First-principles data

## CsTlNbCl6 (space group C2/c, no. 15)
r2SCAN+rVV10 results
DOS effective mass md* of the conduction band: 7.9 m₀
effective density of states in the conduction band at 300 K: 5.5e+20 per cm³
energy separation to the next conduction band of the same spin: 0.00 eV
separation between the spin-up and spin-down conduction band minima: 0.45 eV
mh*: 5.1 m₀
hole density-of-states effective mass: 3.2 m₀

## CaCrF4 (space group I4/mcm)
r2SCAN+U results
DOS effective mass md* of the conduction band: 4.6 m₀
effective density of states in the conduction band at 300 K: 2.4e+20 per cm³
energy separation to the next conduction band of the same spin: 0.10 eV
separation between the spin-up and spin-down conduction band minima: 0.22 eV
mh*: 27 m₀
hole density-of-states effective mass: 17 m₀

## KLiZnCl4 (space group P21/m, no. 11)
r2SCAN+rVV10 results
DOS effective mass md* of the conduction band: 0.49 m₀
effective density of states in the conduction band at 300 K: 8.6e+18 per cm³
gap to the next-higher conduction band: 1.41 eV
mh*: 2.3 m₀
hole density-of-states effective mass: 5.8 m₀
valence-band effective DOS at 300 K: 3.5e+20 per cm³

## C26H24Cl2N8NiO10S2 (space group P-1, no. 2)
r2SCAN+rVV10 results
DOS effective mass md* of the conduction band: 8.9 m₀
effective density of states in the conduction band at 300 K: 6.7e+20 per cm³
energy separation to the next conduction band of the same spin: 0.10 eV
separation between the spin-up and spin-down conduction band minima: 0.01 eV
hole density-of-states effective mass: 13 m₀
valence-band effective DOS at 300 K: 1.1e+21 per cm³

## La2U2O7 (space group Fd-3m, no. 227)
r2SCAN+U results
DOS effective mass md* of the conduction band: 0.40 m₀
effective density of states in the conduction band at 300 K: 6.4e+18 per cm³
energy separation to the next conduction band of the same spin: 0.77 eV
separation between the spin-up and spin-down conduction band minima: 0.48 eV
mh*: 5.9 m₀
hole density-of-states effective mass: 3.1 m₀

## CrV4S8 (space group P63/mmc, no. 194)
r2SCAN results
DOS effective mass md* of the conduction band: 4.8 m₀
effective density of states in the conduction band at 300 K: 2.6e+20 per cm³
energy separation to the next conduction band of the same spin: 0.00 eV
mh*: 3.6 m₀
hole density-of-states effective mass: 3.5 m₀
valence-band effective DOS at 300 K: 1.6e+20 per cm³

## Rb3InBr4 (space group I4/mmm, no. 139)
r2SCAN+rVV10 results
DOS effective mass md* of the conduction band: 1.3 m₀
effective density of states in the conduction band at 300 K: 3.6e+19 per cm³
gap to the next-higher conduction band: 0.00 eV
mh*: 0.54 m₀
hole density-of-states effective mass: 1.3 m₀
valence-band effective DOS at 300 K: 3.5e+19 per cm³

## RbAgCdSe2 (space group Cmme, no. 67)
r2SCAN+rVV10 results
DOS effective mass md* of the conduction band: 0.28 m₀
effective density of states in the conduction band at 300 K: 3.7e+18 per cm³
gap to the next-higher conduction band: 0.78 eV
mh*: 0.83 m₀
hole density-of-states effective mass: 0.99 m₀
valence-band effective DOS at 300 K: 2.5e+19 per cm³

## RbFeBr3 (space group C2/c)
r2SCAN+U+rVV10 results
DOS effective mass md* of the conduction band: 5.1 m₀
effective density of states in the conduction band at 300 K: 2.9e+20 per cm³
energy separation to the next conduction band of the same spin: 0.00 eV
mh*: 38 m₀
hole density-of-states effective mass: 18 m₀
valence-band effective DOS at 300 K: 2e+21 per cm³

## CsNaTeCl6 (space group P312, no. 149)
r2SCAN+rVV10 results
DOS effective mass md* of the conduction band: 3.5 m₀
effective density of states in the conduction band at 300 K: 1.6e+20 per cm³
gap to the next-higher conduction band: 0.15 eV
mh*: 19 m₀
hole density-of-states effective mass: 17 m₀
valence-band effective DOS at 300 K: 1.7e+21 per cm³

## Cs3DyEr2Se6 (space group C2/m)
r2SCAN+rVV10 results
DOS effective mass md* of the conduction band: 1.1 m₀
effective density of states in the conduction band at 300 K: 3e+19 per cm³
gap to the next-higher conduction band: 0.51 eV
mh*: 0.76 m₀
hole density-of-states effective mass: 1.5 m₀
valence-band effective DOS at 300 K: 4.5e+19 per cm³

## strontium chromite (space group P4/mbm, no. 127)
r2SCAN+U results
DOS effective mass md* of the conduction band: 27 m₀
effective density of states in the conduction band at 300 K: 3.5e+21 per cm³
energy separation to the next conduction band of the same spin: 0.00 eV
mh*: 2.8 m₀
hole density-of-states effective mass: 6.6 m₀
valence-band effective DOS at 300 K: 4.2e+20 per cm³